At the r2SCAN+D4 level, the (110) surface of Se (space group Pbam) (18.1 Å film) (remark: doubtful: it includes the strain energy of another functional's geometry) shows a surface energy per unit area of -0.01 J m⁻². Experiment gives Se (P3121) a mean surface energy of 0.291 J/m² (sessile drop).
According to PBEsol, RuCoNi2Ge4 (space group Pm) has an a-axis lattice constant of 8.216 Å, a b-axis lattice constant of 3.175 Å and a unit-cell edge length c of 8.254 Å.
According to MACE-MPA-0+D3(BJ) (machine-learned potential), monoclinic AuO4Sb (space group C2/c) has a θ_D from the mean sound velocity of 225.1 K.
At the revPBE level, an atomically thin sheet of AsGe3P2 shows a formation energy per atom of -0.03 eV atom⁻¹.